Sc5Ge3 (space group P63/mcm), (10-12) surface
functional: r2SCAN
vacuum work function: 3.7 eV

beta-Si3N4(11-20)
functional: r2SCAN
E_vac − E_VBM: 5.2 eV

rhombohedral Ba2PCl (space group R-3m), carriers: holes
functional: a model fitted to full electron-phonon transport (PBEsol, on bands fitted to HSE06's, with spin-orbit coupling)
remark: not converged
optimal orientation-averaged p-type S²σ from a model fitted to full e-ph matrix elements: 2.3 μW/(cm K²)

Nb3Ga2C (space group P4132)
functional: r2SCAN
enthalpy of formation: -0.5 eV/atom